First-principles data

When an O vacancy near the interface of amorphous Al2O3 on SnO(001) (2.7 Å into the SnO from interface 1) is calculated with TASK (remark: one site in one model; shallow levels aren't counted; includes a wider rearrangement of the stack; a lower state of another sort isn't counted), the stable charge across the gap of SnO is 2 e.